First-principles data

| formula | space group | theory | remark | incompressibility [GPa] |
|---|---|---|---|---|
| tetragonal Pd$_{5}$Ag$_{4}$ | I4/mmm, no. 139 | PET-MAD-S 1.6 (machine-learned potential) | - | 125 |
| tetragonal BaSr$_{2}$Zn | P4/mmm, no. 123 | MACE-MPA-0 (machine-learned potential) | - | 18 |
| rhombohedral H$_{3}$SeBr | R3m, no. 160 | DFT (LDA) | doubtful: it relaxed to a cell whose proportions differ from the given one's by over 8% | 22 |
| cubic HfCrRuAl | F$\bar{4}$3m, no. 216 | DFT-PBEsol | - | 177 |